Computed values

| formula | case | functional | remark | energy of the proposed path's top relative to the gas-phase reactant [eV] |
|---|---|---|---|---|
| the reaction Ti(CH3)2Cp2* → Ti(CH3)Cp2* + CH3* on Si-terminated C54-TiSi2(111) precovered with 5.5 I per nm² | 1.82 nm² cell | r²SCAN+rVV10//rev-vdW-DF2 | the same calculation in rev-vdW-DF2 missed its lab check on clean surfaces' barriers; any barrier to entering the layer is left out; no saddle, and the path may rise further | -0.59 |
| elementary step SiH₂I₂* → SiHI₂* + H* on TaSi₂(101̄2) (Si termination) with N(CH₃)₂ pre-adsorbed at 3.9 per nm² | 1.53 nm² cell | rev-vdW-DF2 | this method missed its lab check on clean surfaces' barriers; the layer rearranges into a higher form than its reference, and a lower one may exist; the barrier may be far too high, as the top wasn't joined to the reactant; any barrier to entering the layer is left out; no saddle, as the path falls straight to the products | 0.24 |
| Ir(CH₂CHCH₂)₃(a) → Ir(CH₂CHCH₂)₂(a) + CH₂CHCH₂(a) on Ir(111) precovered with 5.6 × 10¹⁴ NH/cm² | 1.61 nm² cell | optB88-vdW//rev-vdW-DF2 | the same calculation in rev-vdW-DF2 missed its lab check on clean surfaces' barriers; the layer has a lower arrangement that the search missed; the search may have missed a lower arrangement of the layer; any barrier to entering the layer is left out; no saddle, and the path may rise further | -0.06 |
| elementary step Co(CO)₃(NO)* → Co(CO)₂(NO)* + CO* on CoSi(100) (Co/Si termination) precovered with 12.8 H per nm² | 1.17 nm² cell | RPBE//rev-vdW-DF2 | the layer rearranges into a higher form than its reference, and a lower one may exist; the barrier may be far too high, as the top wasn't joined to the reactant; no saddle, as the path falls straight to the products | 1.53 |
| the reaction Al(CH3)2Cl* → Al(CH3)2* + Cl* on Al-terminated γ-TiAl(110) precovered with 3.7 CH3CH(CH3)O per nm² | 1.37 nm² cell | r²SCAN+rVV10//rev-vdW-DF2 | the same calculation in rev-vdW-DF2 missed its lab check on clean surfaces' barriers; the layer rearranges into a higher form than its reference, and a lower one may exist; the search may have missed a lower arrangement of the layer; any barrier to entering the layer is left out; no saddle, as the path falls straight to the products; the slab's lower magnetic state isn't used | -0.47 |
| elementary step MoO₂Cl₂* → MoO₂Cl* + Cl* on the Si-terminated (110) surface of Mo₃Si at a preadsorbed Si coverage of 8.9 nm⁻² | 1.35 nm² cell | rev-vdW-DF2 | this method missed its lab check on clean surfaces' barriers; no saddle, as the path falls straight to the products | -2.41 |
| the reaction Ru(cymene)(chd)* → Ru(chd)* + cymene* on Ru(10-15) precovered with 11.8 H per nm² | 1.69 nm² cell, chd: 1,3-cyclohexadiene, cymene: p-cymene | rev-vdW-DF2 | this method missed its lab check on clean surfaces' barriers; the barrier may be far too high, as the path may not begin at the reactant's lowest pose; the barrier may be far too high, as the top wasn't joined to the reactant; no saddle, as the path falls straight to the products | -3.06 |
| reaction Mo((CH3)3CN)2(N(CH3)2)2* → Mo((CH3)3CN)2(N(CH3)2)* + N(CH3)2* on Si-terminated Mo5Si3(110) | - | RPBE//rev-vdW-DF2 | the barrier may be far too high, as the top wasn't joined to the reactant; no saddle, as the path falls straight to the products | 1.01 |
| loss of CH₃ from adsorbed Al(CH₃)₂Cl, giving Al(CH₃)Cl* and CH₃*, on Al-terminated Al₃Ti(110) already carrying 3.6 N(CH₃)₂ per nm² | 1.4 nm² cell | r²SCAN+rVV10//rev-vdW-DF2 | the same calculation in rev-vdW-DF2 missed its lab check on clean surfaces' barriers; the layer rearranges into a higher form than its reference, and a lower one may exist; no saddle, as the path falls straight to the products | -0.48 |
| PtCl₂(CO)₂* → PtCl(CO)₂* + Cl* elementary reaction on Si-terminated PtSi ((011) facet, axes b < a < c) with an I precoverage of 5.7 per nm² | 1.58 nm² cell | r²SCAN+rVV10//rev-vdW-DF2 | the same calculation in rev-vdW-DF2 missed its lab check on clean surfaces' barriers; the barrier may be far too high, as the top wasn't joined to the reactant; any barrier to entering the layer is left out; no saddle, as the path falls straight to the products | 0.08 |
| reaction Rh(C2H4)2(Cp)* → Rh(C2H4)2* + (Cp)* on Rh(211) precovered with 11.2 H per nm² | 1.78 nm² cell | RPBE//rev-vdW-DF2 | no saddle, as the path falls straight to the products | 1.02 |